{"compound": "ZrSeTe", "system": "2D slab, on the lattice of MoSeTe", "method": "r2SCAN", "electronic density of states near the Fermi level (within about 0.2 eV) [states/eV per atom]": 0.839}
{"compound": "MnFeTe₂", "space_group": "P3̄m1, No. 164", "system": "+0.5% biaxial strain in the (0001) plane", "method": "r²SCAN+rVV10", "electronic density of states near the Fermi level (within about 0.2 eV) [states/eV per atom]": 0.326, "spin polarisation near the Fermi level [%]": 71.83, "highest spin moment of any atom [μ_B]": 3.881}
{"compound": "VWS₃Se", "space_group": "P3m1, No. 156", "method": "LDA", "electronic density of states near the Fermi level (within about 0.2 eV) [states/eV per atom]": 0.430, "spin polarisation near the Fermi level [%]": -31.59, "highest spin moment of any atom [μ_B]": 0.608}
{"compound": "Fe", "space_group": "Im3̄m, No. 229", "system": "+0.8% biaxial strain in the (001) plane", "experiment": "unstrained Fe (bcc, Im-3m): ordered moment 2.2 μB (for Fe, 0 K, neutron diffraction)", "method": "WC", "electronic density of states near the Fermi level (within about 0.2 eV) [states/eV per atom]": 0.927, "⟨v_F⟩ [10⁵ m/s]": 4.377, "spin polarisation near the Fermi level [%]": 39.53, "highest spin moment of any atom [μ_B]": 2.048}
{"compound": "AuCuO₂", "space_group": "R3̄m, No. 166", "system": "on the lattice of LaCuO2", "method": "PBEsol", "electronic density of states near the Fermi level (within about 0.2 eV) [states/eV per atom]": 0.676, "⟨v_F⟩ [10⁵ m/s]": 2.795}
{"compound": "Cr₃Fe₃Ga₂C₂", "space_group": "P4̄m2, No. 115", "method": "RPBE", "electronic density of states near the Fermi level (within about 0.2 eV) [states/eV per atom]": 0.769, "spin polarisation near the Fermi level [%]": -32.15, "highest spin moment of any atom [μ_B]": 1.650}
{"compound": "As", "space_group": "Pm3̄m, No. 221", "method": "r2SCAN", "remark": "doubtful", "electronic density of states near the Fermi level (within about 0.2 eV) [states/eV per atom]": 0.382}
{"compound": "ordered CuCoAs₀.₅Sb₀.₅", "space_group": "P4mm, No. 99", "method": "LDA", "electronic density of states near the Fermi level (within about 0.2 eV) [states/eV per atom]": 0.824, "spin polarisation near the Fermi level [%]": 8.35, "highest spin moment of any atom [μ_B]": 0.128}
{"compound": "AuAg3In", "space_group": "R3m", "system": "+3% biaxial strain in the (0001) plane", "method": "LDA", "electronic density of states near the Fermi level (within about 0.2 eV) [states/eV per atom]": 0.313}
{"compound": "Co3Cu4", "space_group": "R-3m", "system": "+3% biaxial strain in the (0001) plane", "method": "PBEsol", "electronic density of states near the Fermi level (within about 0.2 eV) [states/eV per atom]": 0.986, "spin polarisation near the Fermi level [%]": -65.19, "highest spin moment of any atom [μ_B]": 1.604, "E(ε) − E(0) [meV per atom]": 22.63, "direction-averaged in-plane stress σ_ip (positive for tension) [GPa]": 10.63}
{"compound": "A15 Ti₃Hg", "space_group": "Pm3̄n, No. 223", "method": "rVV10", "remark": "doubtful: the average over energy may be far from the value at the Fermi level itself, and can even change the other way", "electronic density of states near the Fermi level (within about 0.2 eV) [states/eV per atom]": 0.974}
{"compound": "L12 TaCo₃", "method": "LDA", "electronic density of states near the Fermi level (within about 0.2 eV) [states/eV per atom]": 0.983, "⟨v_F⟩ [10⁵ m/s]": 2.665}